Computed values

compound	symmetry	case	functional	remark	result
Heusler Ni2ZrIn	Fm-3m	-	a learned potential, on slabs that it relaxed and DFT didn't	-	average surface energy of the equilibrium crystal shape from slabs relaxed with a machine-learned potential rather than DFT 1.95 J/m²; relative area of the predominant {hkl} family on the equilibrium crystal shape (ECS), from MLIP-optimized slabs without DFT reoptimization 80.7 %; equilibrium morphology flatness from MLFF-optimised slabs without DFT re-optimisation 1; equilibrium crystal shape (ECS) elongation from MLFF-relaxed slabs without DFT relaxation 1; sphericity of the equilibrium crystal shape from slabs relaxed with a machine-learning potential rather than DFT 0.94
orthorhombic O1 V1(010)	Pmmn	on: cation	r2SCAN+U	-	adsorption energy ΔE_ads of H bound to a surface metal or metalloid ion 0.06 eV
Y3Pd2Au3	P-62m	(20-21) surface	r2SCAN	-	surface energy per unit area 1.12 J/m²
Nb3Sb2Te5	I-43m	-	r2SCAN+rVV10	-	calculated density 8.03 g/cc; energy relative to competing phases -21 meV atom⁻¹; atomisation energy per atom 4.30 eV atom⁻¹
trigonal Al1 Hf1 Ti1(10-13)	P-3m1	-	r2SCAN	perhaps lowered by a distortion	surface energy per unit area 1.99 J/m²
cubic In3 La1	Pm-3m	-	r2SCAN	-	calculated density 7.41 g/cc; energy relative to competing phases 10 meV atom⁻¹; atomisation energy per atom 3.37 eV atom⁻¹; D(EF) 0.58 per eV per atom
monoclinic Br4 Li2 Pd1	C2/m	-	r2SCAN+rVV10	-	incompressibility 22 GPa
rhombohedral Cd3 In1 Y4	R-3m	-	r2SCAN+rVV10	-	incompressibility 65 GPa